Simulation summary

r2SCAN+SOC run on La₂AgF₈ [C2/m, No. 12], (010) slab, 11.3 Å film finished: density of states within about 0.2 eV of the Fermi level = 0.437 states/eV per atom
rev-vdW-DF2 run on Pd₄Au₄Ag [I4/mmm, No. 139], (100) slab, 8.4 Å film finished: density of states within about 0.2 eV of the Fermi level = 0.958 states/eV per atom
PET-MAD-S 1.6 (machine-learned potential) run on Sc5CuSe5S3 [Cm] finished: formation energy = -1.83 eV per atom
SCAN+rVV10 run on CaAl₂O₄ [P2₁/m, No. 11], substitutional potassium on the calcium site (KCa), 1 in 4 (remark: doubtful: the moment doesn't fit the electron count, so bands are partly filled on this k-mesh) finished: net spin moment of the cell = 0.875 μB, largest spin moment on one atom = 0.100 μB